## orthorhombic ZrAu$_3$ (Pmmn, no. 59), r2SCAN structure, axes a < c < b
DFT-HSE06 results
resistivity–mean free path product for transport along a, constant-λ approximation: 17.8 ×10⁻¹⁶ Ω m²
b-axis ρ₀λ figure of merit in the constant-mean-free-path approximation: 9.52 ×10⁻¹⁶ Ω m²
(ρ₀λ)_c, constant mean free path: 20.6 ×10⁻¹⁶ Ω m²
ρ·λ (constant-MFP model, with ρ taken as 3/Tr σ): 14.3 ×10⁻¹⁶ Ω m²

## rock-salt SnP (Fm-3m, no. 225)
LAK results
remark: not checked against measurements
ρ₀λ figure of merit in the constant-mean-free-path approximation: 9.39 ×10⁻¹⁶ Ω m²

## orthorhombic YVB$_4$ (Pbam, no. 55), r2SCAN structure, axes c < a < b
DFT-HSE06 results
resistivity–mean free path product for transport along a, constant-λ approximation: 75.8 ×10⁻¹⁶ Ω m²
b-axis ρ₀λ figure of merit in the constant-mean-free-path approximation: 57.9 ×10⁻¹⁶ Ω m²
(ρ₀λ)_c, constant mean free path: 32.5 ×10⁻¹⁶ Ω m²
ρ·λ (constant-MFP model, with ρ taken as 3/Tr σ): 49.0 ×10⁻¹⁶ Ω m²

## Cs (Im-3m), r2SCAN structure
DFT-HSE06 results
ρ₀λ figure of merit in the constant-mean-free-path approximation: 31.4 ×10⁻¹⁶ Ω m²

## Nb5Ga3 (I4/mcm), r2SCAN structure
DFT-PBEsol results
resistivity–mean free path product for transport along a, constant-λ approximation: 31.4 ×10⁻¹⁶ Ω m²
(ρ₀λ)_c, constant mean free path: 13.5 ×10⁻¹⁶ Ω m²
ρ·λ (constant-MFP model, with ρ taken as 3/Tr σ): 21.7 ×10⁻¹⁶ Ω m²

## hexagonal NbRh$_3$ (P6$_3$/mmc, no. 194)
TASK results
remark: not checked against measurements
resistivity–mean free path product for transport along a, constant-λ approximation: 9.52 ×10⁻¹⁶ Ω m²
(ρ₀λ)_c, constant mean free path: 7.93 ×10⁻¹⁶ Ω m²
orientation-averaged ρ₀λ figure of merit in the constant-mean-free-path approximation: 8.92 ×10⁻¹⁶ Ω m²

## hexagonal YNiAl (P-62m, no. 189), r2SCAN structure
DFT-PBEsol results
resistivity–mean free path product for transport along a, constant-λ approximation: 18.1 ×10⁻¹⁶ Ω m²
(ρ₀λ)_c, constant mean free path: 7.81 ×10⁻¹⁶ Ω m²
ρ·λ (constant-MFP model, with ρ taken as 3/Tr σ): 12.6 ×10⁻¹⁶ Ω m²

## SrCd2Ge2 (I4/mmm), r2SCAN structure
DFT-r2SCAN results
resistivity–mean free path product for transport along a, constant-λ approximation: 26.1 ×10⁻¹⁶ Ω m²
(ρ₀λ)_c, constant mean free path: 15.0 ×10⁻¹⁶ Ω m²
ρ·λ (constant-MFP model, with ρ taken as 3/Tr σ): 20.9 ×10⁻¹⁶ Ω m²

## tetragonal RbCu$_4$S$_3$ (P4/mmm, no. 123), r2SCAN structure
DFT-r2SCAN results
resistivity–mean free path product for transport along a, constant-λ approximation: 21.8 ×10⁻¹⁶ Ω m²
(ρ₀λ)_c, constant mean free path: 115 ×10⁻¹⁶ Ω m²
ρ·λ (constant-MFP model, with ρ taken as 3/Tr σ): 29.9 ×10⁻¹⁶ Ω m²

## L12 ScIr$_3$, r2SCAN structure
LAK results
ρ₀λ figure of merit in the constant-mean-free-path approximation: 6.34 ×10⁻¹⁶ Ω m²

## hexagonal Cu$_3$Sn (P6$_3$/mmc, no. 194), r2SCAN structure
DFT-r2SCAN results
resistivity–mean free path product for transport along a, constant-λ approximation: 9.90 ×10⁻¹⁶ Ω m²
(ρ₀λ)_c, constant mean free path: 9.83 ×10⁻¹⁶ Ω m²
ρ·λ (constant-MFP model, with ρ taken as 3/Tr σ): 9.87 ×10⁻¹⁶ Ω m²

## trigonal Ti$_3$O (P312, no. 149), r2SCAN structure
DFT-HSE06 results
resistivity–mean free path product for transport along a, constant-λ approximation: 46.2 ×10⁻¹⁶ Ω m²
(ρ₀λ)_c, constant mean free path: 26.4 ×10⁻¹⁶ Ω m²
ρ·λ (constant-MFP model, with ρ taken as 3/Tr σ): 37.0 ×10⁻¹⁶ Ω m²

## half-Heusler MgAuSn
r²SCAN + spin-orbit coupling results
remark: not checked against measurements
ρ₀λ figure of merit in the constant-mean-free-path approximation: 12.6 ×10⁻¹⁶ Ω m²

## C14 YOs$_2$, r2SCAN structure
DFT-HSE06 results
resistivity–mean free path product for transport along a, constant-λ approximation: 14.1 ×10⁻¹⁶ Ω m²
(ρ₀λ)_c, constant mean free path: 9.50 ×10⁻¹⁶ Ω m²
ρ·λ (constant-MFP model, with ρ taken as 3/Tr σ): 12.2 ×10⁻¹⁶ Ω m²

## TiOsSi (Ima2), r2SCAN structure, axes c < a < b
DFT-PBEsol results
resistivity–mean free path product for transport along a, constant-λ approximation: 20.5 ×10⁻¹⁶ Ω m²
b-axis ρ₀λ figure of merit in the constant-mean-free-path approximation: 57.5 ×10⁻¹⁶ Ω m²
(ρ₀λ)_c, constant mean free path: 55.8 ×10⁻¹⁶ Ω m²
ρ·λ (constant-MFP model, with ρ taken as 3/Tr σ): 35.7 ×10⁻¹⁶ Ω m²

## hexagonal CaPd$_5$ (P6/mmm, no. 191), r2SCAN structure
DFT-PBEsol results
resistivity–mean free path product for transport along a, constant-λ approximation: 11.9 ×10⁻¹⁶ Ω m²
(ρ₀λ)_c, constant mean free path: 6.62 ×10⁻¹⁶ Ω m²
ρ·λ (constant-MFP model, with ρ taken as 3/Tr σ): 9.40 ×10⁻¹⁶ Ω m²

## Heusler MgNi2In (Fm-3m)
LAK results
remark: not checked against measurements
ρ₀λ figure of merit in the constant-mean-free-path approximation: 7.66 ×10⁻¹⁶ Ω m²

## orthorhombic BaPtCd$_2$ (Cmcm, no. 63), r2SCAN structure, axes a < c < b
r²SCAN + spin-orbit coupling results
resistivity–mean free path product for transport along a, constant-λ approximation: 15.5 ×10⁻¹⁶ Ω m²
b-axis ρ₀λ figure of merit in the constant-mean-free-path approximation: 32.7 ×10⁻¹⁶ Ω m²
(ρ₀λ)_c, constant mean free path: 19.7 ×10⁻¹⁶ Ω m²
ρ·λ (constant-MFP model, with ρ taken as 3/Tr σ): 20.6 ×10⁻¹⁶ Ω m²

## tetragonal CaZn$_{11}$ (I4$_1$/amd, no. 141), r2SCAN structure
DFT-HSE06 results
resistivity–mean free path product for transport along a, constant-λ approximation: 21.8 ×10⁻¹⁶ Ω m²
(ρ₀λ)_c, constant mean free path: 26.0 ×10⁻¹⁶ Ω m²
ρ·λ (constant-MFP model, with ρ taken as 3/Tr σ): 23.1 ×10⁻¹⁶ Ω m²

## tetragonal TiPt$_8$ (I4/mmm, no. 139)
RPBE results
remark: not checked against measurements
resistivity–mean free path product for transport along a, constant-λ approximation: 8.04 ×10⁻¹⁶ Ω m²
(ρ₀λ)_c, constant mean free path: 7.14 ×10⁻¹⁶ Ω m²
orientation-averaged ρ₀λ figure of merit in the constant-mean-free-path approximation: 7.72 ×10⁻¹⁶ Ω m²

## monoclinic Zr$_2$Ni$_7$ (C2/m, no. 12), r2SCAN structure, axes a < c < b
DFT-HSE06 results
ρ·λ (constant-MFP model, with ρ taken as 3/Tr σ): 14.0 ×10⁻¹⁶ Ω m²

## hexagonal SnNb$_3$S$_6$ (P6$_3$22, no. 182), r2SCAN structure
r²SCAN + spin-orbit coupling results
resistivity–mean free path product for transport along a, constant-λ approximation: 25.8 ×10⁻¹⁶ Ω m²
(ρ₀λ)_c, constant mean free path: 351 ×10⁻¹⁶ Ω m²
ρ·λ (constant-MFP model, with ρ taken as 3/Tr σ): 37.3 ×10⁻¹⁶ Ω m²

## monoclinic AgBi$_6$S$_9$ (C2/m, no. 12), r2SCAN structure, axes b < a < c
DFT-HSE06 results
remark: without dispersion, so weakly bound layers or chains may lie too far apart
ρ·λ (constant-MFP model, with ρ taken as 3/Tr σ): 69.4 ×10⁻¹⁶ Ω m²

## orthorhombic RhSi (Pnma, no. 62)
TASK results
remark: not checked against measurements
resistivity–mean free path product for transport along a, constant-λ approximation: 108 ×10⁻¹⁶ Ω m²
b-axis ρ₀λ figure of merit in the constant-mean-free-path approximation: 14.5 ×10⁻¹⁶ Ω m²
(ρ₀λ)_c, constant mean free path: 31.2 ×10⁻¹⁶ Ω m²
orientation-averaged ρ₀λ figure of merit in the constant-mean-free-path approximation: 27.2 ×10⁻¹⁶ Ω m²

## orthorhombic YCoAl$_2$ (Cmcm, no. 63), r2SCAN structure, axes a < c < b
DFT-r2SCAN results
resistivity–mean free path product for transport along a, constant-λ approximation: 10.6 ×10⁻¹⁶ Ω m²
b-axis ρ₀λ figure of merit in the constant-mean-free-path approximation: 19.8 ×10⁻¹⁶ Ω m²
(ρ₀λ)_c, constant mean free path: 12.8 ×10⁻¹⁶ Ω m²
ρ·λ (constant-MFP model, with ρ taken as 3/Tr σ): 13.4 ×10⁻¹⁶ Ω m²

## cubic BaPt$_4$Ge$_{12}$ (Im-3, no. 204), r2SCAN structure
DFT-r2SCAN results
ρ₀λ figure of merit in the constant-mean-free-path approximation: 19.4 ×10⁻¹⁶ Ω m²

## tetragonal NbRu, r2SCAN structure
LAK results
remark: the lattice has imaginary phonons at 295 K in one or more functionals
resistivity–mean free path product for transport along a, constant-λ approximation: 6.09 ×10⁻¹⁶ Ω m²
(ρ₀λ)_c, constant mean free path: 4.66 ×10⁻¹⁶ Ω m²
ρ·λ (constant-MFP model, with ρ taken as 3/Tr σ): 5.52 ×10⁻¹⁶ Ω m²

## MgCu2-type Al$_2$Ca, r2SCAN structure
LAK results
ρ₀λ figure of merit in the constant-mean-free-path approximation: 11.7 ×10⁻¹⁶ Ω m²

## gamma-CuBe
DFT-r2SCAN results
remark: not checked against measurements
ρ₀λ figure of merit in the constant-mean-free-path approximation: 6.35 ×10⁻¹⁶ Ω m²

## hexagonal Ba$_3$Al$_5$ (P6$_3$/mmc, no. 194), r2SCAN structure
LAK results
resistivity–mean free path product for transport along a, constant-λ approximation: 38.4 ×10⁻¹⁶ Ω m²
(ρ₀λ)_c, constant mean free path: 27.0 ×10⁻¹⁶ Ω m²
ρ·λ (constant-MFP model, with ρ taken as 3/Tr σ): 33.7 ×10⁻¹⁶ Ω m²

## NbReSi (Ima2), r2SCAN structure, axes c < a < b
DFT-PBEsol results
resistivity–mean free path product for transport along a, constant-λ approximation: 27.2 ×10⁻¹⁶ Ω m²
b-axis ρ₀λ figure of merit in the constant-mean-free-path approximation: 34.2 ×10⁻¹⁶ Ω m²
(ρ₀λ)_c, constant mean free path: 41.7 ×10⁻¹⁶ Ω m²
ρ·λ (constant-MFP model, with ρ taken as 3/Tr σ): 33.3 ×10⁻¹⁶ Ω m²

## B2 RhAl (Pm-3m, no. 221), r2SCAN structure
DFT-PBEsol results
ρ₀λ figure of merit in the constant-mean-free-path approximation: 17.0 ×10⁻¹⁶ Ω m²